r2SCAN predicts that diffusion of the pair of substitutional W and a vacancy on Si sites in bulk C54 TiSi2 (remark: not checked against measurements) has an Em of 0.97 eV.
PBEsol on r2SCAN geometries gives vacancy-mediated migration of Pt in molybdenum monocarbide (#187) (occupying the C lattice site, associated with a missing C atom) (remark: not checked against measurements; an upper bound; activation energies built on it missed their lab check) an in-plane migration barrier, (001) plane of 3.19 eV, an upper-bound activation energy for migration in three dimensions of 4.47 eV and an E_saddle,max (solute hops) − E_min (solute–vacancy pair) of 1.74 eV.
PBEsol predicts that interstitial N hopping along the Σ5 (210)[001] symmetric tilt grain boundary in NiAl with the CsCl structure (remark: not checked against measurements) has an Em along [001] of 0.67 eV, an Em along [1-20] of 1.54 eV, a lowest-direction migration energy relative to bulk of 0.16 eV and a migration barrier in the easiest direction minus the bulk's, plus the segregation energy of -1.42 eV.
RPBE on r2SCAN geometries predicts that vacancy-mediated migration of Hf in tungsten hemicarbide (#162) (occupying the W lattice site, associated with a missing W atom) (remark: not checked against measurements; activation energies built on it missed their lab check) has an in-plane migration barrier, (001) plane of 3.04 eV, an upper-bound activation energy for migration in three dimensions of 3.19 eV and an E_saddle,max (solute hops) − E_min (solute–vacancy pair) of 2.78 eV.
RPBE on r2SCAN geometries predicts that vacancy-mediated migration of Ta in rhodium aluminide (#221) (occupying the Rh lattice site, associated with a missing Rh atom) (remark: not checked against measurements; an upper bound; activation energies built on it missed their lab check) has a barrier to long-range 3D migration of 3.24 eV and an E_saddle,max (solute hops) − E_min (solute–vacancy pair) of 2.70 eV.
RPBE on r2SCAN geometries predicts that vacancy-mediated migration of Sc in vanadium(III) nitride (#187) (occupying the V lattice site, associated with a missing V atom) (remark: not checked against measurements; a structure wasn't relaxed in its final electronic state; activation energies built on it missed their lab check) has an in-plane migration barrier, (001) plane of 2.47 eV, an upper-bound activation energy for migration in three dimensions of 2.69 eV and an E_saddle,max (solute hops) − E_min (solute–vacancy pair) of 1.24 eV.
PBEsol on r2SCAN geometries gives Ag migration by the vacancy mechanism in TaN (P-62m) (on Ta's site, paired with a vacancy of Ta) (remark: not checked against measurements; activation energies built on it missed their lab check) an Em along [001] of 4.43 eV, an upper-bound activation energy for migration in three dimensions of 5.90 eV and an E_saddle,max (solute hops) − E_min (solute–vacancy pair) of 4.19 eV.
RPBE predicts that diffusion of the pair of substitutional Mg and a vacancy on Al sites in bulk L12 Al3Sc (remark: not checked against measurements) has an Em of 0.95 eV.
RPBE on r2SCAN geometries predicts that vacancy-mediated migration of Pd in titanium monosilicide (#62) (substituting for Ti, with an Ti vacancy partner, cell setting b < c < a) (remark: not checked against measurements; activation energies built on it missed their lab check) has an Em along [010] of 3.04 eV, an upper-bound activation energy for migration in three dimensions of 3.44 eV and an E_saddle,max (solute hops) − E_min (solute–vacancy pair) of 1.22 eV.